Calculated properties

r2SCAN+rVV10 run on Tl3YBi2Te6 in C2/m finished: shortest Y–Te bond length = 3.10 Å, shortest Bi–Te bond length = 3.14 Å, shortest Tl–Te bond length = 3.39 Å
r²SCAN run on rhombohedral PtIr₃Ge₆ in R3 finished: shortest Ir–Ge bond length = 2.42 Å, shortest Pt–Ge bond length = 2.46 Å